* α-quartz SiO₂, Irᵢ defect, charge +2, spin 1/2, about C1 symmetry, nucleus: Ir with 5 O at 2.01 to 2.47 Å, part of the defect and with the most spin: HSE06 (remark: transition-metal guests' couplings missed their lab check; much of the isotropic part may be the PAW potential's error; the PAW potential made test molecules' isotropic parts too large; the orbital term is left out, and may be large; the isotropic part lacks core polarization; in a test radical the isotropic part was over 25% off the all-electron value) iridium-193 hyperfine tensor eigenvalue closest to zero 172 MHz, intermediate-magnitude principal component of the Ir-193 HFC tensor 179 MHz, ¹⁹³Ir A-tensor principal component of greatest magnitude 225 MHz